First-principles data

With r²SCAN, we obtain for Nb2MoB6 (space group P6/mmm) a crystal density of 7.04 g/cm3, a cohesive energy of 6.76 eV per atom and a DOS at the Fermi level of 0.324 per eV per atom.
With r²SCAN, we obtain for ErYIr2 (space group Fm-3m) a crystal density of 13.59 g/cm3, an energy above the convex hull of competing phases of 1 meV/atom and a DOS at the Fermi level of 0.23 per eV per atom.
Calculations on Gd5Ni3 (space group P63/mcm) with r²SCAN yield a crystal density of 8.60 g/cm3, an energy above the convex hull of competing phases of 73 meV/atom, a cohesive energy of 4.43 eV per atom and a DOS at the Fermi level of 0.89 per eV per atom.
Calculations on Ir6Sn5B2 (space group P-62m) with r²SCAN yield a crystal density of 13.68 g/cm3, an energy above the convex hull of competing phases of -3 meV/atom, a cohesive energy of 5.80 eV per atom and a DOS at the Fermi level of 0.19 per eV per atom.
With r²SCAN+rVV10, we obtain for Cu2CdI4 (space group I-42m) a crystal density of 5.53 g/cm3, an energy above the convex hull of competing phases of 29 meV/atom and a cohesive energy of 2.59 eV per atom.
Calculations on ReOsSi3 (space group P-4c2) with r²SCAN yield a crystal density of 10.68 g/cm3, an energy above the convex hull of competing phases of 185 meV/atom, a cohesive energy of 6.17 eV per atom and a DOS at the Fermi level of 0.71 per eV per atom.
Calculations on NbPSe (space group Immm) with PBE yield a crystal density of 6.36 g/cm3, an energy above the convex hull of competing phases of 56 meV/atom, a cohesive energy of 5.10 eV per atom and a DOS at the Fermi level of 0.42 per eV per atom.
With PBEsol, we obtain for RbBiRh2O6 (space group R-3) a crystal density of 5.70 g/cm3.
Calculations on RbNi4Sn5 (space group P-6m2) with PBE yield a crystal density of 6.81 g/cm3, a cohesive energy of 3.71 eV per atom and a DOS at the Fermi level of 0.78 per eV per atom.
With r²SCAN+rVV10, we obtain for AgSe3I (space group Pmna) a crystal density of 5.50 g/cm3, an energy above the convex hull of competing phases of -10 meV/atom and a cohesive energy of 2.66 eV per atom.
With r²SCAN, we obtain for UCoSb2 (space group I4/mmm) a crystal density of 10.06 g/cm3, an energy above the convex hull of competing phases of 27 meV/atom, a cohesive energy of 4.25 eV per atom and a DOS at the Fermi level of 0.54 per eV per atom.
Calculations on SrGaO(BO3) (space group Pccn) with r²SCAN yield a crystal density of 3.88 g/cm3, an energy above the convex hull of competing phases of -4 meV/atom and a cohesive energy of 5.87 eV per atom.
With r²SCAN, we obtain for zinc-blende BeSe (space group F-43m) a crystal density of 4.25 g/cm3, an energy above the convex hull of competing phases of -939 meV/atom and a cohesive energy of 4.10 eV per atom. Experimentally, BeSe (F-43m) has a density of 4.315 g/cm³ (sphalerite) and a cohesive energy of 725 kJ/mol (heats of formation).
Calculations on TaAs (space group P-6m2) with r²SCAN+rVV10 yield a crystal density of 12.35 g/cm3, an energy above the convex hull of competing phases of -64 meV/atom, a cohesive energy of 6.36 eV per atom and a DOS at the Fermi level of 0.14 per eV per atom.
With r²SCAN, we obtain for Cs3W2Mo4As6 (space group I4/mmm) a crystal density of 7.25 g/cm3, an energy above the convex hull of competing phases of 57 meV/atom, a cohesive energy of 4.18 eV per atom and a DOS at the Fermi level of 0.13 per eV per atom.
Calculations on PdAu2TiO6 (space group C2/m) with rev-vdW-DF2 yield a crystal density of 8.53 g/cm3 and an energy above the convex hull of competing phases of 103 meV/atom.
With r²SCAN, we obtain for MgCu3 (space group Pmmn) a crystal density of 6.86 g/cm3, an energy above the convex hull of competing phases of 57 meV/atom, a cohesive energy of 3.39 eV per atom and a DOS at the Fermi level of 0.26 per eV per atom.
Calculations on Sm2RhSi2 (space group C2/m) with r²SCAN yield a crystal density of 7.39 g/cm3 and a DOS at the Fermi level of 0.422 per eV per atom.
With r²SCAN+D4, we obtain for TiNF (space group R-3m) a crystal density of 3.36 g/cm3.
With r²SCAN, we obtain for Eu2TeF2 (space group I4/mmm) a crystal density of 7.05 g/cm3, an energy above the convex hull of competing phases of 3 meV/atom and a cohesive energy of 4.92 eV per atom.
With r²SCAN, we obtain for cubic Laves phase LaRu2 a crystal density of 10.01 g/cm3, a cohesive energy of 5.61 eV per atom and a DOS at the Fermi level of 0.95 per eV per atom.
Calculations on Sr4Zn2SiSb3 (space group Cm) with PBEsol yield a crystal density of 4.89 g/cm3 and a DOS at the Fermi level of 0.45 per eV per atom.
Calculations on Zn2CO4 (space group Pnma) with r²SCAN yield a crystal density of 5.24 g/cm3, an energy above the convex hull of competing phases of 161 meV/atom and a cohesive energy of 4.56 eV per atom.
With r²SCAN+rVV10, we obtain for orthorhombic BaCu2S2 a crystal density of 5.76 g/cm3, an energy above the convex hull of competing phases of -9 meV/atom and a cohesive energy of 4.47 eV per atom.
Calculations on PbCuBr3 (space group Cmcm) with r²SCAN+rVV10 yield a crystal density of 6.26 g/cm3, an energy above the convex hull of competing phases of 46 meV/atom and a cohesive energy of 3.06 eV per atom.
With r²SCAN+rVV10, we obtain for antifluorite Li2S (space group Fm-3m) a crystal density of 1.67 g/cm3 and a cohesive energy of 3.62 eV per atom. In experiments on it, the density is 1.66 g/cm³ and the cohesive energy is 247.9 kcal/mol (experimental atomization energy per formula unit).
With r²SCAN, we obtain for NpO3F (space group Immm) a crystal density of 6.55 g/cm3, an energy above the convex hull of competing phases of 89 meV/atom and a cohesive energy of 5.49 eV per atom.
With r²SCAN+rVV10, we obtain for ZrCu2Zn (space group Fm-3m) a crystal density of 8.15 g/cm3, an energy above the convex hull of competing phases of -18 meV/atom, a cohesive energy of 4.23 eV per atom and a DOS at the Fermi level of 0.30 per eV per atom.
Calculations on NdZnAsO (space group R-3m) with PBEsol yield a crystal density of 6.82 g/cm3.
With r²SCAN, we obtain for LaNiGa2 (space group Cmcm) a crystal density of 7.26 g/cm3, an energy above the convex hull of competing phases of 27 meV/atom, a cohesive energy of 4.21 eV per atom and a DOS at the Fermi level of 0.49 per eV per atom.
Calculations on UPt4Au (space group F-43m) with r²SCAN yield a crystal density of 18.83 g/cm3, an energy above the convex hull of competing phases of -78 meV/atom, a cohesive energy of 5.95 eV per atom and a DOS at the Fermi level of 0.52 per eV per atom.
With r²SCAN, we obtain for BaHo2NiO5 (space group P4/mbm) a crystal density of 8.66 g/cm3 and an energy above the convex hull of competing phases of -3 meV/atom.